First-principles data

amorphous oxide of Ga and Zn in the atomic ratio 2:1, O atom (neighbours Ga at 1.80 Å (which has 4 O), Zn at 1.90 Å (4 O), Zn at 1.97 Å (5 O)), quenched structure 7, no defects, broadening of 1 eV, energy axis shifted so the ZnO peak matches experiment / LAK with a full core hole on r2SCAN geometries (remark: not checked against measurements; a learned potential made the glass) / cross section at the 1st of 2 maxima in the O K-edge NEXAFS spectrum: 0.88 Mb / O K-edge absorption cross section at the 2nd of 2 peaks: 0.45 Mb
amorphous oxide of In and Zn in the atomic ratio 5:1, O atom (neighbours Zn at 1.92 Å (which has 4 O), In at 2.12 Å (5 O), In at 2.20 Å (6 O)), quenched structure 3, no defects, broadening of 1 eV, energy axis shifted so the ZnO peak matches experiment / LAK with a full core hole on r2SCAN geometries (remark: not checked against measurements; a learned potential made the glass) / cross section at the 1st of 2 maxima in the O K-edge NEXAFS spectrum: 0.80 Mb / O K-edge absorption cross section at the 2nd of 2 peaks: 0.67 Mb
amorphous In-Ga oxide (In:Ga = 1:5), O atom (neighbours Ga at 1.78 Å (which has 4 O), Ga at 1.78 Å (4 O)), defect-free, quenched sample 6, 1 eV broadening, energy scale calibrated to ZnO's measured peak / r2SCAN with half a core hole (remark: not checked against measurements; a learned potential made the glass) / cross section at the 1st of 3 maxima in the O K-edge NEXAFS spectrum: 0.78 Mb / O K-edge absorption cross section at the 2nd of 3 peaks: 0.95 Mb / O K-edge NEXAFS cross section at the 3rd of 3 maxima: 1.17 Mb
amorphous oxide of In and Ga in the atomic ratio 1:2, O atom (neighbours Ga at 1.87 Å (which has 4 O), Ga at 1.95 Å (6 O), In at 2.14 Å (5 O)), quenched structure 7, no defects, broadening of 1 eV, energy axis shifted so the ZnO peak matches experiment / r2SCAN with half a core hole (remark: not checked against measurements; a learned potential made the glass) / cross section at the 1st of 4 maxima in the O K-edge NEXAFS spectrum: 1.28 Mb / O K-edge absorption cross section at the 2nd of 4 peaks: 0.87 Mb / O K-edge NEXAFS cross section at the 3rd of 4 maxima: 0.62 Mb / cross section at the 4th of 4 maxima in the O K-edge XANES: 0.49 Mb
amorphous oxide of In and Zn in the atomic ratio 2:1, O atom (neighbours In at 2.12 Å (which has 5 O), In at 2.13 Å (5 O), In at 2.18 Å (5 O)), quenched structure 5, no defects, broadening of 1 eV, energy axis shifted so the ZnO peak matches experiment / r2SCAN with a full core hole (remark: not checked against measurements; a learned potential made the glass) / cross section at the 1st of 2 maxima in the O K-edge NEXAFS spectrum: 1.09 Mb / O K-edge absorption cross section at the 2nd of 2 peaks: 0.91 Mb
amorphous oxide of In and Zn in the atomic ratio 1:5, O atom (neighbours Zn at 1.93 Å (which has 4 O), Zn at 1.94 Å (4 O), Zn at 2.01 Å (5 O), Zn at 2.18 Å (5 O)), quenched structure 2, no defects, broadening of 1 eV, energy axis shifted so the ZnO peak matches experiment / r2SCAN with a full core hole (remark: not checked against measurements; a learned potential made the glass) / cross section at the 1st of 3 maxima in the O K-edge NEXAFS spectrum: 1.08 Mb / O K-edge absorption cross section at the 2nd of 3 peaks: 1.02 Mb / O K-edge NEXAFS cross section at the 3rd of 3 maxima: 0.47 Mb
amorphous Ga-Zn oxide (Ga:Zn = 1:1), O atom (neighbours Ga at 1.83 Å (which has 4 O), Ga at 1.85 Å (4 O), Zn at 2.05 Å (4 O)), defect-free, quenched sample 3, 1 eV broadening, energy scale calibrated to ZnO's measured peak / r2SCAN with half a core hole (remark: not checked against measurements; a learned potential made the glass) / cross section at the 1st of 2 maxima in the O K-edge NEXAFS spectrum: 1.10 Mb / O K-edge absorption cross section at the 2nd of 2 peaks: 1.23 Mb
amorphous oxide of Ga and Zn in the atomic ratio 5:1, O atom (of a hydroxyl; neighbours Ga at 1.89 Å (which has 4 O), Ga at 1.92 Å (4 O); H at 0.972 Å; 0.97 Å from the defect) at interstitial H (charge +1; as a hydroxyl; nearest metals Ga at 2.4 Å, Ga at 2.5 Å, Ga at 2.9 Å, Ga at 3.1 Å and Zn at 3.3 Å), 1 eV broadening, energies calibrated against the measured ZnO peak / LAK with a full core hole on r2SCAN geometries (remark: not checked against measurements; a learned potential made the glass) / cross section at the 1st of 3 maxima in the O K-edge NEXAFS spectrum: 1.39 Mb / O K-edge absorption cross section at the 2nd of 3 peaks: 1.64 Mb / O K-edge NEXAFS cross section at the 3rd of 3 maxima: 0.51 Mb
amorphous InGaZnO4 of low density (5.53 g/cm³), O atom (neighbours Ga at 1.83 Å (which has 4 O), Zn at 1.91 Å (4 O), Zn at 1.97 Å (4 O); 2.53 Å from the defect) at an O vacancy (charge 0; the missing O was bonded to 2 In and 2 Zn; nearest metals In at 1.6 Å, In at 1.9 Å, Zn at 2.4 Å, Zn at 3.1 Å and Ga at 3.6 Å), 1 eV broadening, energy scale calibrated to ZnO's measured peak / r2SCAN with a full core hole (remark: not checked against measurements; a learned potential made the glass) / absorption cross-section at the only O K-edge peak: 1.39 Mb
amorphous In-Ga-Zn oxide (In:Ga:Zn = 2:3:1), O atom (neighbours Ga at 1.85 Å (which has 4 O), Ga at 1.86 Å (4 O), In at 2.13 Å (5 O); 3.92 Å from the defect) at an O vacancy (charge 0; the missing O was bonded to 1 In and 3 Ga; nearest metals In at 1.8 Å, Ga at 2.0 Å, Ga at 2.3 Å, Ga at 2.3 Å and Zn at 3.5 Å), 1 eV broadening, energy scale calibrated to ZnO's measured peak / LAK with a full core hole on r2SCAN geometries (remark: not checked against measurements; a learned potential made the glass) / cross section at the 1st of 2 maxima in the O K-edge NEXAFS spectrum: 1.04 Mb / O K-edge absorption cross section at the 2nd of 2 peaks: 1.16 Mb
amorphous oxide of In and Ga in the atomic ratio 2:1, O atom (neighbours In at 2.10 Å (which has 6 O), In at 2.19 Å (6 O), In at 2.34 Å (6 O), In at 2.38 Å (6 O)), quenched structure 7, no defects, broadening of 1 eV, energy axis shifted so the ZnO peak matches experiment / r2SCAN with a full core hole (remark: not checked against measurements; a learned potential made the glass) / cross section at the 1st of 3 maxima in the O K-edge NEXAFS spectrum: 1.17 Mb / O K-edge absorption cross section at the 2nd of 3 peaks: 0.80 Mb / O K-edge NEXAFS cross section at the 3rd of 3 maxima: 0.64 Mb
amorphous In-Ga-Zn-O (In:Ga:Zn = 3:2:1), O atom (neighbours Ga at 1.83 Å (which has 4 O), In at 2.07 Å (5 O), In at 2.17 Å (6 O)), quenched structure 1, no defects, broadening of 1 eV, energy axis shifted so the ZnO peak matches experiment / LAK with a full core hole on r2SCAN geometries (remark: not checked against measurements; a learned potential made the glass) / cross section at the 1st of 4 maxima in the O K-edge NEXAFS spectrum: 1.04 Mb / O K-edge absorption cross section at the 2nd of 4 peaks: 0.70 Mb / O K-edge NEXAFS cross section at the 3rd of 4 maxima: 0.47 Mb / cross section at the 4th of 4 maxima in the O K-edge XANES: 0.40 Mb
amorphous oxide of In and Zn in the atomic ratio 1:3, O atom (neighbours Zn at 1.81 Å (which has 3 O), Zn at 1.88 Å (4 O), Zn at 2.06 Å (4 O), Zn at 2.07 Å (4 O); 2.76 Å from the defect) at an O vacancy (charge +2; the missing O was bonded to 1 In and 3 Zn; nearest metals Zn at 2.4 Å, In at 2.4 Å, Zn at 2.5 Å, Zn at 2.7 Å and Zn at 2.9 Å), 1 eV broadening, energies calibrated against the measured ZnO peak / r2SCAN with half a core hole (remark: not checked against measurements; a learned potential made the glass) / cross section at the 1st of 2 maxima in the O K-edge NEXAFS spectrum: 1.25 Mb / O K-edge absorption cross section at the 2nd of 2 peaks: 1.05 Mb
amorphous In-Ga-Zn-O (In:Ga:Zn = 1:2:1), O atom (neighbours Ga at 1.80 Å (which has 4 O), Zn at 1.90 Å (4 O), Zn at 1.93 Å (4 O)), quenched structure 6, no defects, broadening of 1 eV, energy axis shifted so the ZnO peak matches experiment / r2SCAN with half a core hole (remark: not checked against measurements; a learned potential made the glass) / cross section at the 1st of 2 maxima in the O K-edge NEXAFS spectrum: 1.30 Mb / O K-edge absorption cross section at the 2nd of 2 peaks: 1.08 Mb
amorphous In-Ga-Zn-O (In:Ga:Zn = 2:1:3), O atom (of a hydroxyl; neighbours Zn at 2.01 Å (which has 4 O), Ga at 2.19 Å (5 O), In at 2.21 Å (6 O); H at 0.980 Å; 0.98 Å from the defect) at interstitial H (charge +1; as a hydroxyl; nearest metals Zn at 2.3 Å, In at 2.3 Å, Zn at 2.4 Å, Ga at 2.7 Å and Zn at 3.0 Å), 1 eV broadening, energies calibrated against the measured ZnO peak / LAK with a full core hole on r2SCAN geometries (remark: not checked against measurements; a learned potential made the glass) / cross section at the 1st of 4 maxima in the O K-edge NEXAFS spectrum: 0.97 Mb / O K-edge absorption cross section at the 2nd of 4 peaks: 0.96 Mb / O K-edge NEXAFS cross section at the 3rd of 4 maxima: 0.97 Mb / cross section at the 4th of 4 maxima in the O K-edge XANES: 0.45 Mb
amorphous In-Ga-Zn-O (In:Ga:Zn = 1:3:2), O atom (neighbours Ga at 1.87 Å (which has 4 O), Ga at 1.88 Å (4 O), In at 2.16 Å (5 O); 2.72 Å from the defect) at an O vacancy (charge +2; the missing O was bonded to 2 In and 1 Ga; nearest metals In at 2.2 Å, Ga at 2.8 Å, In at 3.0 Å, Zn at 3.2 Å and Ga at 3.3 Å), 1 eV broadening, energies calibrated against the measured ZnO peak / r2SCAN with half a core hole (remark: not checked against measurements; a learned potential made the glass) / cross section at the 1st of 2 maxima in the O K-edge NEXAFS spectrum: 1.30 Mb / O K-edge absorption cross section at the 2nd of 2 peaks: 1.14 Mb